DFT results

orthorhombic BaCaSnBi (Pmmm, orthorhombic) by PBEsol (remark: doubtful: the cell and its end members may not have kept one structure) → mixing energy relative to Ca₂SnBi and Ba₂SnBi in the P4/mmm structure 47.48 meV atom⁻¹